Calculated properties

SrMn2Sb2 (P-3m1) by rev-vdW-DF2 (remark: not the ground state) => density of states within about 0.2 eV of the Fermi level 1.144 states/eV per atom, spin polarisation near the Fermi level -43.62 %, largest spin moment on one atom 2.980 μB
Ni2PAsS2 (P2_1, monoclinic) by DFT-r2SCAN (remark: doubtful: it includes the strain energy of another functional's geometry) => formation energy -0.40 eV per atom